Calculated properties

When CaTiO3 (R3c) is calculated with the study of doping limits (r2SCAN, against HSE06's band edges), the n-type doping limit below the conduction band minimum is -0.56 eV. We ran the study of doping limits (r2SCAN, against HSE06's band edges) on Ba3PtO4 (P-1) and found that its n-type doping limit below the conduction band minimum is 0.70 eV. We ran the study of doping limits (r2SCAN, against HSE06's band edges) on Sr3PdO4 (Pmmm) and found that its n-type doping limit below the conduction band minimum is 0.06 eV. We ran the study of doping limits (r2SCAN, against HSE06's band edges) on LiCu2AsS4 (I-4) and found that its n-type doping limit below the conduction band minimum is 0.31 eV. We ran the study of doping limits (r2SCAN, against HSE06's band edges) on Na2SiP2 (Ibam) and found that its n-type doping limit below the conduction band minimum is -0.26 eV. We ran the study of doping limits (r2SCAN+rVV10, against HSE06's band edges) on MgHgSn2As4 (I-4) and found that its n-type doping limit below the conduction band minimum is -0.63 eV and its VBM-referenced Fermi energy at the hole-doping limit is 0.31 eV. When Ag3SbSe4 (I-42m) is calculated with the study of doping limits (r2SCAN+rVV10, against HSE06's band edges), the n-type doping limit below the conduction band minimum is 0.09 eV. When Ba5Sr3Ca8Si8 (Pm) is calculated with the study of doping limits (r2SCAN+rVV10, against HSE06's band edges), the n-type doping limit below the conduction band minimum is -0.67 eV. We ran the study of doping limits (r2SCAN+rVV10, against HSE06's band edges) on K3In2AlTe6 (I4/mcm) and found that its n-type doping limit below the conduction band minimum is -0.11 eV. When MgZnGa2Al2Te2Se6 (P2) is calculated with the study of doping limits (r2SCAN+rVV10, against HSE06's band edges), the n-type doping limit below the conduction band minimum is 0.74 eV. We ran the study of doping limits (r2SCAN+rVV10, against HSE06's band edges) on GaSe2 (P-1) and found that its n-type doping limit below the conduction band minimum is 0.89 eV. We ran the study of doping limits (r2SCAN+rVV10, against HSE06's band edges) on WSbAsSe2 (Pca21) and found that its n-type doping limit below the conduction band minimum is 0.34 eV. When BPS4 (P21) is calculated with the study of doping limits (r2SCAN+rVV10, against HSE06's band edges), the n-type doping limit below the conduction band minimum is 0.42 eV. We ran the study of doping limits (r2SCAN+rVV10, against HSE06's band edges) on Mg2SnGe5Se12 (P312) and found that its n-type doping limit below the conduction band minimum is -0.35 eV. When GaAl3Sb4 (P-43m) is calculated with the study of doping limits (r2SCAN+rVV10, against HSE06's band edges), the n-type doping limit below the conduction band minimum is -0.40 eV, the VBM-referenced Fermi energy at the hole-doping limit is -0.55 eV and the min(n-type doping limit below CBM, p-type doping limit above VBM) is -0.55 eV. When hexagonal Li2O2 is calculated with the study of doping limits (r2SCAN, against HSE06's band edges), the n-type doping limit below the conduction band minimum is 2.24 eV and the VBM-referenced Fermi energy at the hole-doping limit is -0.69 eV. We ran the study of doping limits (r2SCAN+rVV10, against HSE06's band edges) on Rb3BiSe3 (R3m) and found that its n-type doping limit below the conduction band minimum is 0.20 eV. When LaIn3S6 (P21/m) is calculated with the study of doping limits (r2SCAN, against HSE06's band edges), the n-type doping limit below the conduction band minimum is -0.05 eV. We ran the study of doping limits (r2SCAN, against HSE06's band edges) on CsRbSn2P2 (Pmc21) and found that its n-type doping limit below the conduction band minimum is -0.38 eV. We ran the study of doping limits (r2SCAN, against HSE06's band edges) on NaPr9Si6O24S2 (P3) and found that its n-type doping limit below the conduction band minimum is 0.69 eV and its VBM-referenced Fermi energy at the hole-doping limit is 1.58 eV. When HgGaSbTe (R3m) is calculated with the study of doping limits (r2SCAN+rVV10, against HSE06's band edges), the n-type doping limit below the conduction band minimum is -0.34 eV, the VBM-referenced Fermi energy at the hole-doping limit is 0.17 eV and the min(n-type doping limit below CBM, p-type doping limit above VBM) is -0.34 eV. We ran the study of doping limits (r2SCAN, against HSE06's band edges) on BiNbO4 (Pnna) and found that its n-type doping limit below the conduction band minimum is 0.86 eV and its VBM-referenced Fermi energy at the hole-doping limit is 1.46 eV. When Bi2Si3O9 (P63/m) is calculated with the study of doping limits (r2SCAN, against HSE06's band edges), the n-type doping limit below the conduction band minimum is 0.99 eV and the VBM-referenced Fermi energy at the hole-doping limit is 0.77 eV. When Ga4As3P (P-43m) is calculated with the study of doping limits (r2SCAN, against HSE06's band edges), the n-type doping limit below the conduction band minimum is -0.14 eV and the VBM-referenced Fermi energy at the hole-doping limit is -0.78 eV. When GaAlSbAs (R3m) is calculated with the study of doping limits (r2SCAN+rVV10, against HSE06's band edges), the n-type doping limit below the conduction band minimum is -1.04 eV, the VBM-referenced Fermi energy at the hole-doping limit is -0.71 eV and the min(n-type doping limit below CBM, p-type doping limit above VBM) is -1.04 eV. We ran the study of doping limits (r2SCAN, against HSE06's band edges) on TiSn7O16 (Fmmm) and found that its n-type doping limit below the conduction band minimum is -1.19 eV. When SnSi9 (P-1) is calculated with the study of doping limits (r2SCAN+rVV10, against HSE06's band edges), the n-type doping limit below the conduction band minimum is -0.93 eV and the VBM-referenced Fermi energy at the hole-doping limit is -1.33 eV. We ran the study of doping limits (r2SCAN, against HSE06's band edges) on pyrite-type SnO2 and found that its n-type doping limit below the conduction band minimum is -2.32 eV and its VBM-referenced Fermi energy at the hole-doping limit is 1.30 eV. When ZnIn10Al8SiP20 (P1) is calculated with the study of doping limits (r2SCAN+rVV10, against HSE06's band edges), the n-type doping limit below the conduction band minimum is 0.81 eV, the VBM-referenced Fermi energy at the hole-doping limit is 0.83 eV and the min(n-type doping limit below CBM, p-type doping limit above VBM) is 0.81 eV. When CdSb2O6 (Pnma) is calculated with the study of doping limits (r2SCAN+rVV10, against HSE06's band edges), the n-type doping limit below the conduction band minimum is -1.08 eV and the VBM-referenced Fermi energy at the hole-doping limit is 1.61 eV. We ran the study of doping limits (r2SCAN, against HSE06's band edges) on Y4C7 (P21/c) and found that its n-type doping limit below the conduction band minimum is -0.54 eV, its VBM-referenced Fermi energy at the hole-doping limit is 0.47 eV and its larger of the n-type and p-type doping limits is 0.47 eV. We ran the study of doping limits (r2SCAN, against HSE06's band edges) on HfSi5N8 (Cmc21) and found that its n-type doping limit below the conduction band minimum is -0.34 eV.